First-principles data

Calculations on TiWO5 (Cm) with r²SCAN yield a formation energy from the elements of -2.65 eV atom⁻¹. With r2SCAN+U+rVV10, we obtain for TmCuO3 (Pnma) a formation energy from the elements of -2.38 eV atom⁻¹. Calculations on K6Ni3Si46 (Pm-3) (nonmagnetic calculation) with HSE yield a formation energy from the elements of 0.00 eV atom⁻¹. Calculations on A15 V3Si with r²SCAN yield a formation energy from the elements of -0.51 eV atom⁻¹. When V3Si (Pm-3n) is measured, the formation enthalpy is -150.7 kJ/mol (cubic). With GGA-PBEsol, we obtain for Ti3TcO (P4/nmm) a formation energy from the elements of -1.29 eV atom⁻¹. With r²SCAN, we obtain for CaAl2O4 (Fd-3m) a formation energy from the elements of -3.18 eV atom⁻¹. When CaAl2O4 (orthorhombic) is measured, the formation enthalpy is -2326 kJ/mol. Calculations on Sc3O2S2 (C2/m) with r²SCAN yield a formation energy from the elements of -2.94 eV atom⁻¹. With HSE, we obtain for HfW2O8 (C2/m) a formation energy from the elements of -2.53 eV atom⁻¹.